{"compound": "the reaction Al(Me-amd)* → Al* + Me-amd* on Ru(0001)", "system": "Me-amd: N,N'-dimethylacetamidinate", "method": "harmonic transition-state theory on r²SCAN+rVV10//rev-vdW-DF2", "remark": "the same calculation in rev-vdW-DF2 missed its lab check on barriers", "log₁₀ of the forward rate constant k_f (s⁻¹) at 200 °C": 5.6, "log₁₀ of the forward rate constant k_f (s⁻¹) at 300 °C": 7.1, "log₁₀ of the forward rate constant k_f (s⁻¹) at 400 °C": 8.2, "log10 of the site-normalized backward rate constant in s⁻¹ at unit coverages, 300 °C": 7.6}
{"compound": "acac(ads) + HCOOH(ads) → Hacac(ads) + HCOO(ads) on Mo(321)", "system": "Hacac: acetylacetone (enol), acac: acetylacetonate", "method": "harmonic transition-state theory on RPBE//rev-vdW-DF2", "remark": "the barrier may be too low, as DFT didn't follow the whole path", "log10(k_f/s⁻¹) at 200 °C, per site at unit coverages": -5.6, "log10(k_f/s⁻¹) at 300 °C, per site at unit coverages": -2.6, "log10(k_f/s⁻¹) at 400 °C, per site at unit coverages": -0.5, "log10 of the site-normalized backward rate constant in s⁻¹ at unit coverages, 300 °C": -7.1}